formula, case, functional, remark, forward barrier from the adsorbed state [eV], saddle-point energy relative to the separated-reactant asymptote [eV], reverse barrier [eV], overall activation barrier ΔE‡ (largest uphill difference between any state and a subsequent one) [eV]
"SiO₂ (amorphous, free surface OH: 1.4 nm⁻²)", "etch step (*O)2SiF2 + Cl2(g) → (*O)SiClF2 + *OCl (Cl2 breaking the Si-O back bond; once the site has reacted with 1 HF), fourfold-coordinated Si, initially 1.58/1.58 Å from its F neighbors and 1.59/1.61 Å from its O neighbors, 1.61 Å bond dissociates, 1.45 nm² simulation cell", r2SCAN+rVV10, "this method missed its lab check on barriers; a lower path may exist; one patch of a glass that a learned potential made; one site of one small amorphous model; other bonds change too; the surface is metastable, as it has a lower form", 2.81, 2.43, 1.90, 2.81